{"compound": "Mn2SeTe", "space_group": "Pmmn, no. 59", "system": "cell parameters taken from Cd2SeTe", "method": "r2SCAN", "density of electronic states g(E) within roughly 0.2 eV on either side of the Fermi level [states/eV per atom]": 0.083, "spin polarization near EF [%]": 99.93, "maximum site-projected spin moment [Bohr magnetons]": 4.549}
{"compound": "Mg2ScIn3", "space_group": "Cmmm, no. 65", "method": "MACE-MPA-0 (machine-learned potential)", "G_VRH [GPa]": 25.22, "Hill Young's modulus EH [GPa]": 65.14, "ν_VRH": 0.291, "longitudinal wave speed cL in a polycrystal [km/s]": 3.998, "vt (polycrystal) [km/s]": 2.169, "Debye temperature from elastic wave velocities [K]": 254.8}
{"compound": "HfTiAu2Cu2In2", "space_group": "I-4", "method": "PBEsol", "formation energy per atom [eV/atom]": -0.15}
{"compound": "Cs2Sb2TeSe3", "space_group": "P1, no. 1", "method": "PET-OMat-S+D3(BJ) (machine-learned potential)", "G_VRH [GPa]": 4.50, "Hill Young's modulus EH [GPa]": 11.82, "ν_VRH": 0.312, "longitudinal wave speed cL in a polycrystal [km/s]": 1.929, "vt (polycrystal) [km/s]": 1.008, "Debye temperature from elastic wave velocities [K]": 97.43}
{"compound": "Ca2RuO4", "space_group": "Cmce, no. 64", "system": "at a pressure of 16 GPa", "method": "PBEsol+DMFT", "maximum long-time d-shell magnetic moment in the paramagnetic phase [Bohr magnetons]": 1.022, "largest unscreened (instantaneous) d-shell local moment [Bohr magnetons]": 1.763, "ratio of the quasiparticle effective mass to the band mass": 2.607}
{"compound": "NiNa2Mn2O6", "space_group": "R3", "system": "on the lattice of NiAg2Mn2O6", "method": "r2SCAN", "remark": "doubtful", "directionally averaged hole effective mass (harmonic mean) [m_0]": 6.320}
{"compound": "Ga2CrTeO8", "space_group": "Cmmm, no. 65", "method": "HSE06", "maximum site-projected spin moment [Bohr magnetons]": 2.117}
{"compound": "Ca3PBrCl2", "space_group": "P4/mmm", "method": "PBEsol", "volume [Å³ per atom]": 26.3}